{"compound": "MgCuAl2", "space_group": "Cmcm", "system": "Cd-on-Mg substitution, substituted fraction x = 1/12", "method": "DFT-r2SCAN", "ΔE_sub [eV]": 0.7}
{"compound": "rutile-type ZrO2", "space_group": "P42/mnm", "system": "(001) surface, 8.1 Å film", "method": "MACE-MPA-0 (machine-learned potential)", "γ_surf [J m⁻²]": 1.7, "observed": "ZrO2 (amorphous): mean surface energy = 0.7 J/m² (surface enthalpy, derived from experimental data)"}
{"compound": "ordered Sn0.5Ge0.5Se0.5Te0.25S0.25", "space_group": "Pm", "method": "rVV10", "Te–neighbour distance averaged over the 3 closest atoms [Å]": 2.989, "S–neighbour distance averaged over the 3 closest atoms [Å]": 2.528}
{"compound": "InAlNSb", "space_group": "P3m1", "system": "neutral In-on-Sb antisite, 36-atom cell", "method": "DFT-PBEsol", "average outward displacement of the defect's nearest neighbors [Å]": 0.001, "displacement d_max of the most displaced host atom [Å]": 0.132}
{"compound": "Bi3SbSeTe5", "space_group": "Cm", "system": "free-standing 2D crystal, 2-layer", "method": "rVV10", "electron band mass [m0]": 0.08}
{"compound": "ScInO3", "space_group": "R3c", "method": "MACE-MPA-0 (machine-learned potential)", "aggregate shear-wave velocity VS [km s⁻¹]": 3.614, "θD from the mean sound velocity [K]": 516.6}
{"compound": "β-AuSe", "system": "Zn-on-Au substitution (4-fold site), substituted fraction x = 1/16", "method": "r2SCAN+D3(BJ)-ATM", "remark": "doubtful: it relaxed to a cell whose proportions differ from the given one's by over 8%", "average DOS within approximately ±0.4 eV of the Fermi level [states/eV per atom]": 0.142}
{"compound": "CdHfO3(001) surface", "space_group": "C2/m", "system": "thickness t = 7.1 Å", "method": "DFT (LDA)", "remark": "doubtful: it includes the strain energy of another functional's geometry", "γ_surf [J m⁻²]": 1.2}
{"compound": "orthorhombic RuB2(100) surface", "system": "thickness t = 7.1 Å", "method": "DFT-PBEsol", "average nearest-neighbor distance [Å]": 1.881, "distance between the top and bottom atomic planes of the slab [Å]": 5.555, "minimum atomic pair distance r_min [Å]": 1.711}
{"compound": "Hf2ZrSe6", "space_group": "C2/m", "method": "vdW-DF-C09", "average volume per atom [A^3/atom]": 24}
{"compound": "ordered Zr0.5Ti0.5Si2", "space_group": "F222", "method": "MACE-MPA-0 (machine-learned potential)", "average volume per atom [A^3/atom]": 15}
{"compound": "Pt2Al3", "space_group": "P-3m1", "system": "Pd-on-Pt substitution, substituted fraction x = 1/12", "method": "DFT-PBEsol", "average DOS within approximately ±0.4 eV of the Fermi level [states/eV per atom]": 0.193}